Calculated properties

Task: estimate the AM05 result for Ga_Sn in rhombohedral K2Sn2O3 (R-3m, no. 166) (1 of 8 replaced) (remark: doubtful: the moment doesn't fit the electron count, so bands are partly filled on this k-mesh).
Answer: net spin moment of the cell 0.750 μB and largest spin moment on one atom 0.364 μB

Q: What does r²SCAN+D3(BJ) give for Nb_Zr (4-fold site) in Zr3TiO8 (I-42m, no. 121) (1 of 12 replaced)?
A: The net spin moment of the cell is 1 μB and the largest spin moment on one atom is 0.415 μB.

Q: What does r²SCAN+rVV10 give for neutral v_P (site 1 of 7) in GaIn6P7 (R3m, no. 160) (calculated in a cell of 42 atoms) (remark: doubtful)?
A: The net spin moment of the cell is 0.333 μB and the largest spin moment on one atom is 0.027 μB.

Task: estimate the GGA-PBE result for Se substituting for I in Ca2PI (R-3m) (25% Se) (remark: doubtful).
Answer: net spin moment of the cell 0.436 μB and largest spin moment on one atom 0.101 μB

Q: What does r²SCAN give for Ag_Cu in CuMnO2 (P-1, no. 2) (1 of 8 replaced)?
A: The net spin moment of the cell is 0.000 μB and the largest spin moment on one atom is 3.669 μB.

Q: What does GGA-PBEsol give for neutral v_Sb in NaBeSb (P63/mmc, no. 194) (biaxially strained by -1.6% in the (0001) plane, cell of 24 atoms) (remark: doubtful: the moment doesn't fit the electron count, so bands are partly filled on this k-mesh)?
A: The net spin moment of the cell is 0.844 μB and the largest spin moment on one atom is 0.046 μB.

Q: What does GGA-PBEsol give for neutral H_i in zincblende AlN (calculated in a cell of 54 atoms) (remark: doubtful)?
A: The net spin moment of the cell is 0.329 μB and the largest spin moment on one atom is 0.002 μB.

Task: estimate the GGA-PBEsol result for Si substituting for Al (site 2 of 3) in ScAlN2 (P3m1) (16.7% Si) (remark: doubtful).
Answer: net spin moment of the cell 0.312 μB and largest spin moment on one atom 0.047 μB